r2SCAN predicts that orthorhombic Cs4SnTe2S2 (Cmm2, No. 35) (remark: doubtful: it includes the strain energy of another functional's geometry) has an alloy formation enthalpy from the P-43m parent compounds Cs4SnS4 and Cs4SnTe4 of 23.89 meV per atom.